Calculated properties

formula & symmetry & case & method & remark & result \\
\hline
Ni3AuSi6 & R-3m & (0001) surface, ending in Au over Si and, on the other side, ending in Si over Ni & r2SCAN meta-GGA & - & mean surface energy γ 1.38 J/m2; mean tensile surface stress τ (in-plane average) -0.6 N/m \\
Ga5Ni & I4/mcm, no. 140 & (001) surface plane, a half-occupied layer of Ga termination above 2 Ga & r2SCAN meta-GGA & - & E_vac − EF 4.8 eV \\
normal spinel Mg2TiO4 & Fd-3m & Cl on O's site, in the growth that favours it most & r²SCAN with HSE06 band edges & further charges may be stable & formation energy with the Fermi level at midgap 0.99 eV \\
silicon disulfide (SiS2) & P21/c, no. 14 & Cl atom occupying a S lattice site (ClS), Wyckoff 4e, fractional coordinates (0.25, 0.14, 0.49), defect formation energy minimized over allowed chemical potentials & r²SCAN+rVV10 with HSE06 band edges & further charges may be stable & formation energy (charge +1, Fermi level at VBM) -0.72 eV; formation energy (charge 0, Fermi level at VBM) 1.88 eV; formation energy (charge -1, Fermi level at VBM) 4.38 eV \\
β-silicon nitride & P63/m, no. 176 & Ag interstitial migration, q=+1 & HSE06 hybrid DFT & - & migration energy barrier along the [0 0 1] direction 0.07 eV \\
octalithium plumbate (Li8PbO6) & R-3, no. 148 & native O interstitial (O_i) & r²SCAN with HSE06 band edges & - & (+2/+1) level relative to the valence band maximum 0.45 eV; (+2/+1) level's depth below the conduction band minimum 3.63 eV; (+1/0) level relative to the valence band maximum 1.05 eV; (+1/0) level's depth below the conduction band minimum 3.03 eV; (0/-2) level relative to the valence band maximum 3.21 eV; (0/-2) level's depth below the conduction band minimum 0.87 eV \\
Aurivillius-phase Bi2O9W2 & Pbcn, no. 60 & Co atom occupying a W lattice site (CoW) & r²SCAN with HSE06 band edges & further charges may be stable & (-3/-4) level relative to the valence band maximum 2.36 eV; (-3/-4) level's depth below the conduction band minimum 1.21 eV \\
Ga2O8Si2Sr & P21/c, no. 14 & Sr vacancy (VSr) & DD-RSH-CAM & further charges may be stable & (0/-1) level relative to the valence band maximum 2.01 eV; (0/-1) level's depth below the conduction band minimum 6.59 eV; (-1/-2) level relative to the valence band maximum 3.43 eV; (-1/-2) level's depth below the conduction band minimum 5.17 eV \\
NTa3Zn3 & Fd-3m, no. 227 & neutral N vacancy (VN), N-rich limit & r2SCAN meta-GGA & - & formation energy without structural relaxation 3.33 eV; change in total magnetic moment 0.0 Bohr magnetons \\
BiSiTe3 & R-3, no. 148 & Sb atom occupying a Te lattice site (SbTe) & HSE06 hybrid DFT & further charges may be stable & (+1/-1) level relative to the valence band maximum 0.04 eV; (+1/-1) level's depth below the conduction band minimum 1.20 eV \\
zinc-blende ZnSe & F-43m, no. 216 & pair made of the Se vacancy and a Cl atom occupying a Se lattice site (VSe–ClSe) & HSE06 hybrid DFT & the host may rearrange around Cl_Se–v_Se(+1) & pairing energy for Cl_Se[+1] + V_Se[0] ⇌ (Cl_Se–V_Se)[+1] (> 0 is attractive) 0.27 eV \\
AsGePZn & R3m, no. 160 & (10-11) surface plane, Zn termination above P & r2SCAN meta-GGA & - & E_vac − EF 4.7 eV \\
rock-salt cadmium sulfide & Fm-3m, no. 225 & native Cd interstitial (Cd_i) & DD-RSH-CAM & further charges may be stable & (+2/+1) level relative to the valence band maximum 1.56 eV; (+2/+1) level's depth below the conduction band minimum 0.01 eV; (+1/0) level relative to the valence band maximum 1.57 eV; (+1/0) level's depth below the conduction band minimum 0.00 eV \\
AuCuSe4 & P21/m, no. 11 & Se vacancy (VSe), Wyckoff 2e, fractional coordinates (0.57, 0.25, 0.63), defect formation energy minimized over allowed chemical potentials & r²SCAN with HSE06 band edges & - & formation energy (charge +1, Fermi level at VBM) 1.58 eV; formation energy (charge 0, Fermi level at VBM) 1.32 eV; formation energy (charge -1, Fermi level at VBM) 1.99 eV; formation energy (charge -2, Fermi level at VBM) 3.02 eV \\
Cu3PSe2S2 & Pmn21 & interstitial Cu & r²SCAN with HSE06 band edges & - & zero-phonon transition energy for hole capture by the q = 0 defect 0.86 eV; reorganisation energy λ for hole capture by a centre of charge 0 0.27 eV; Eem (radiative h⁺ capture, initial charge 0) 0.59 eV; emission linewidth at 300 K for hole capture by the 0 charge state 0.28 eV \\
Ba2NdBiO6 & C2/m & (001) surface, ending in half a plane of Bi over 2 O & r2SCAN meta-GGA & - & change in distance of the outermost Bi atoms from the slab midplane on relaxation -0.11 Å \\